Simulation summary

compound	space group	theory	calculated VBM–CBM gap [eV]
phase II PCl5	-	hybrid DFT (HSE06)	3.2
K3Ni2AsO6	C2/m	r²SCAN+U	3.3